Computed values

crystal	space group	method	absorption of a small sphere in water (400 to 700 nm) [μm²/μm³]	absorption of a small sphere in water (700 to 1350 nm) [μm²/μm³]
TiPd6Au2 intermetallic	C2/m, No. 12	r2SCAN	12	3.2
Ti2Rh2Au intermetallic	P4/mbm, No. 127	r2SCAN	10	5.0
Ti2Mn3Ge (titanium manganese germanide)	P6_3/mmc, No. 194	r2SCAN	12	4.0
RbNaN4 (rubidium sodium nitride)	I4_1/amd, No. 141	r2SCAN	1.7	55
CuSr2AsP	Pmmn, No. 59	r²SCAN+rVV10	12	9.8
Sc2Zn7 intermetallic	Cmcm, No. 63	r2SCAN	14	3.7
Ba3Ti2O6 (barium titanium oxide)	I4/mmm, No. 139	r²SCAN+U	7.4	11
Sc4BiN2S	P-6m2, No. 187	r2SCAN	25	4.9
Ag2AuTe2 (silver gold telluride)	C2/m, No. 12	r²SCAN+rVV10	14	4.5
CuAg5 intermetallic	C2/m, No. 12	r2SCAN	44	0.42
Ba2PtCuZn6 intermetallic	R-3m, No. 166	r2SCAN	24	5.2
Al3Ir2NiZr2Hf	Amm2, No. 38	r2SCAN	12	4.3
La3Zn2Si2	C2/m	r2SCAN	16	6.1
Ba2Zn3InAl4	P-4m2	r2SCAN	14	7.0
Sr2MgIn2	C2/m	r2SCAN	24	6.5
Ca4Rh2Zn3 intermetallic	C2/m, No. 12	r2SCAN	28	7.1
BaMg7Zn5	Imm2	r2SCAN	9.9	2.3
Mg4Rh2CuAu	R-3m	r2SCAN	23	5.0
ZrSi2	Pnma	r2SCAN	10	3.9
Sr3Zn2Al4 intermetallic	C2/m, No. 12	r2SCAN	19	5.8
Sr2PtAgIn4	Amm2	r2SCAN	17	6.3
Sc6Ni5Sn	Cmmm	r2SCAN	16	12
Ba2Ir2InSn3 intermetallic	Cm, No. 8	r2SCAN	20	7.6
SmNiB4 (samarium nickel boride)	I4/mmm, No. 139	r2SCAN	18	5.9
La6GaSn intermetallic	P4/mmm, No. 123	r2SCAN	17	3.7
MgNiRuSi	F-43m	r2SCAN	18	6.5
LaNi9Ge2 (lanthanum nickel germanide)	I4_1/amd, No. 141	r2SCAN	18	3.5
Mg7Ag intermetallic	I4/mmm, No. 139	r2SCAN	5.2	1.2
HoCo2Si2 (holmium cobalt silicide)	I4/mmm, No. 139	r2SCAN	18	6.9
Mg2Ni2PtZn5	P4/mbm	r2SCAN	17	5.3
RbRhAs (rubidium rhodium arsenide)	P4/nmm, No. 129	r²SCAN+rVV10	19	14
SrRhBi2 intermetallic	Cmcm, No. 63	r²SCAN+rVV10	21	7.5